Simulation summary

Calculations on an In_Al center in AlInMgTe4 (space group I-4) (in the growth environment that most promotes this defect) with r2SCAN+rVV10 with HSE06 band edges yield a formation energy in the 0 charge state with the Fermi level at the valence band maximum of 0.02 eV.

With r2SCAN with HSE06 band edges, we obtain for Tm replacing Ga in Ga7BN8 (space group Cm) (4b site (0.34, 0.24, 0.17), under growth conditions most favorable to the defect) (remark: further charges may be stable) a formation energy in the +2 charge state with the Fermi level at the valence band maximum of 1.01 eV, a formation energy in the 0 charge state with the Fermi level at the valence band maximum of 1.54 eV, a formation energy in the -1 charge state with the Fermi level at the valence band maximum of 5.25 eV and a formation energy in the -2 charge state with the Fermi level at the valence band maximum of 8.70 eV.

With r2SCAN+rVV10 with HSE06 band edges, we obtain for a F_Se center in In4HgAs4Se (space group R3m) (in the growth environment that most promotes this defect) a formation energy in the +1 charge state with the Fermi level at the valence band maximum of 0.60 eV and a formation energy in the 0 charge state with the Fermi level at the valence band maximum of 0.90 eV.

Calculations on a V_Cu center in TaCu2AgSe4 (space group P-42m) (in the growth environment that most promotes this defect) with r2SCAN+rVV10 with HSE06 band edges yield a formation energy in the 0 charge state with the Fermi level at the valence band maximum of 1.03 eV and a formation energy in the -1 charge state with the Fermi level at the valence band maximum of 1.23 eV.